ZnO (zinc oxide) (P6$_3$mc), glide on (0001) with slip vector 1/3[1$\bar{1}$00], glide set, electron-doped to 2×10²⁰ e⁻/cm³
functional: HSE06 on r2SCAN geometries
remark: not checked against measurements
unstable stacking fault energy γ$_{usf}$ with relaxation only normal to the slip plane: 1015 mJ/m²
γ-surface energy at the full slip vector, atoms relaxed only perpendicular to the slip plane: 79.8 mJ/m²

the reaction Si3H8* → SiH3SiH2SiH2* + H* on Si-terminated C54-TiSi2(111) precovered with 10.3 Cl per nm², 1.36 nm² cell
functional: RPBE//rev-vdW-DF2
remark: the layer has a lower arrangement that the search missed; the surface itself rearranges; counts from the reactant's rearranged layer; the top may be too high, as its layer is in a higher form than the reactant's; may include a further rebuilding of the surface
TS energy vs. gas-phase reactant: 3.13 eV

oxidative addition reaction Ru(CO)$_4$ + H$_2$O → RuH(OH)(CO)$_4$ in the gas phase
functional: ωB97X-D3(BJ)
entropy of activation at 298 K with respect to the free reactants (singlet channel, 1 bar standard state): -144.2 J/(mol K)
ZPE contribution to ΔH‡ relative to the separated reactants on the singlet surface: -2.7 kJ mol⁻¹

splitting of surface-bound AlH$_3$(N(CH$_3$)$_3$) into surface-bound AlH$_3$ and N(CH$_3$)$_3$ fragments on the Al-terminated (110) face of Al$_3$Ta
functional: RPBE//rev-vdW-DF2
activation energy from the adsorbed reactant: 0.46 eV
TS energy vs. gas-phase reactant: -0.30 eV

the aqueous cleavage of the Si-N bond of Si(NH2)2F-NHSiH3 (a cluster model of silicon nitride) by acetic acid, 3 further explicit waters, etchant at 1 mol/L, an alternative to the lowest path found, associative path
functional: LC-ωPBE-D3(BJ)/SMD//B3LYP-D4
remark: this method missed its lab check; ωB97M-V's Si-N barriers are far below those from measured etch rates
activation free energy at 25 °C (largest rise from the reactants or any earlier minimum): 52.5 kJ mol⁻¹

monolayer MoS$_2$ with 5.7 S atoms per nm² each replaced by 2 O, removal of one surface atom as SO2(g), lateral cell area of 1.40 nm²
functional: rev-vdW-DF2//r2SCAN+rVV10
remark: not checked against measurements; a rebuilt layer, which a real surface needn't reach; an upper bound
lowest-energy removal cost among the sites examined, any ligands taken off the surface: 1.29 eV

amorphous In-Ga-Zn oxide (In:Ga:Zn = 1:2:1), Ga atom (bonded to 4 O; 3.85 Å from the defect) at an O vacancy (charge 0; the missing O was bonded to 1 In, 2 Ga and 1 Zn; nearest metals Ga at 1.6 Å, In at 1.7 Å, Ga at 2.1 Å, Zn at 2.5 Å and Zn at 3.6 Å)
functional: HSE06 on r2SCAN geometries
remark: such values missed their lab check; a learned potential made the glass
C_Q (e²qQ/h) of ⁷¹Ga: -9.0 MHz

Cu (copper) (Fm$\bar{3}$m), under (111)[$\bar{1}$$\bar{1}$2] shear, all other stress components relaxed
functional: DFT-PBEsol
Cauchy shear stress τ under 1.4% shear deformation: 0.58 GPa
Cauchy shear stress τ under 3.5% shear deformation: 1.57 GPa
Cauchy shear stress τ under 7% shear deformation: 3.44 GPa
Cauchy shear stress τ under 10.5% shear deformation: 5.44 GPa

substitutional boron on an tantalum site in a-Ru$_{50}$Ta$_{50}$, mean across local environments, one per site
functional: PBEsol on r2SCAN geometries
remark: not checked against measurements; a learned potential made the glass; only 2 sites gave a value
substitution energy with bulk B and bulk Ta as reference states: 1.07 eV

H-transfer step from adsorbed CH$_2$C(O)CHCC(C)CC to the Ru(10$\bar{1}$1) surface, CH$_2$C(O)CHCC(C)CC* → CHC(O)CHCC(C)CC* + H*
functional: rev-vdW-DF2
remark: this method missed its lab check
activation energy from the adsorbed reactant: 0.56 eV

amorphous HfO2 with 6.7 OH per nm², reaction PH2(tBu) → C4H10P* + H* (by P-H scission, with the H going to the surface's O; PH2(tBu) = (tert-butyl)phosphine), 1.19 nm² cell, gas at 10 Pa
functional: transition-state theory on rev-vdW-DF2//r2SCAN+rVV10
remark: this method missed its lab check on sticking probabilities; a by-product's leaving isn't counted; one patch of a glass that a learned potential made; other bonds change too; the product can fall back, so it assumes a further step that takes 1 s
lg(r$_{net}$ / s⁻¹) per site, competing pathways excluded, T = 150 °C: -15.0
lg(r$_{net}$ / s⁻¹) per site, competing pathways excluded, T = 250 °C: -14.7
lg(r$_{net}$ / s⁻¹) per site, competing pathways excluded, T = 350 °C: -14.6
lg(r$_{net}$ / s⁻¹) per site, competing pathways excluded, T = 450 °C: -14.4

the reaction MoH2Cp2(g) + 2/3 Si3H8(g) → MoSi2(s) + CpH(g) + 5/2 C2H2(g) + 19/6 H2(g)
functional: r2SCAN+rVV10//rev-vdW-DF2
remark: this method missed its lab check, putting depositions too far uphill
ΔE$_{el}$ for the reaction: 3.90 eV
reaction free energy ΔG(T = 200 °C, p$_i$ = 1 bar for each gas): 0.36 eV
reaction free energy ΔG(T = 300 °C, p$_i$ = 1 bar for each gas): -0.31 eV
reaction free energy ΔG(T = 400 °C, p$_i$ = 1 bar for each gas): -0.99 eV

parallel bilayer of BN midway between Ab Bc and Ab Ca stacking, biaxial strain ε = -4%, site order: bottom to top, uppercase = anion
functional: DFT (LDA)
remark: not checked against measurements
energy relative to Ab Bc stacking: 3.84 meV per unit cell
interlayer separation measured between the facing planes of atoms: 3.266 angstrom

amorphous oxide of Ga and Zn in the atomic ratio 5:1, Ga atom (bonded to 4 O; 3.24 Å from the defect) at an O vacancy holding one H (charge +1; as H on metal; the missing O was bonded to 2 Ga and 2 Zn; nearest metals Ga at 1.9 Å, Zn at 2.0 Å, Zn at 2.3 Å, Ga at 2.4 Å and Ga at 3.2 Å)
functional: HSE06 on r2SCAN geometries
remark: such values missed their lab check; a learned potential made the glass
C_Q (e²qQ/h) of ⁷¹Ga: 10.7 MHz

neutral aqueous hydrolysis of SiH(SiH$_3$)$_2$–GeH$_3$ (a cluster mimicking SiGe) at the Si–Ge bond, direct reaction in pure water with 3 more waters included explicitly, no intermediate adduct
functional: LC-ωPBE-D3(BJ)/SMD//B3LYP-D4
remark: this method missed its lab check; in ωB97M-V/SMD it lies below a neighboring minimum, so is no barrier from that side
TS2 free energy referenced to the free reactants (H-transfer step, T = 25 °C): 146.3 kJ mol⁻¹

substitutional N at the Ni site 5.0 Å below the Ni/Si-terminated NiSi(010) surface, shortest axis b, longest axis c, nitrogen relaxes out of the lattice site
functional: RPBE on rescaled rev-vdW-DF2 geometries
remark: the same calculation in rev-vdW-DF2 missed its lab check on pure metals
ΔE for host + NH$_3$(g) → host with N replacing one Ni + 3/2 H$_2$(g) + Ni(s, ferromagnetic): 3.23 eV